First-principles data

wurtzite AlN [P6<sub>3</sub>mc, hexagonal], Mo atom occupying an Al lattice site, charge -1, spin 2, about C1 symmetry, nucleus: Al with 4 N at 1.82 to 1.91 Å, 3.11 Å from the atom with the most spin by DD-PBE0 on HSE06 geometries → e²qQ/h of ²⁷Al -5.01 MHz, Voronoi spin population of the atom 0.051 electrons
α-Al<sub>2</sub>O<sub>3</sub> [R-3c, rhombohedral], complex of a Zr atom occupying an Al lattice site and a N atom occupying an O lattice site, charge +1, spin 1/2, about C1 symmetry, nucleus: Al with 5 O at 1.86 to 2.00 Å and 1 N at 1.91 Å, 1.91 Å from the atom with the most spin by HSE06 → e²qQ/h of ²⁷Al -5.09 MHz, electric field gradient asymmetry parameter 0.38, Voronoi spin population of the atom 0.001 electrons, local s-channel spin population (PAW-sphere projection) -0.002 electrons, p-projected spin magnetization within the atom's PAW sphere -0.003 electrons, atomic d spin population ρ<sub>d</sub> (PAW sphere) 0.001 electrons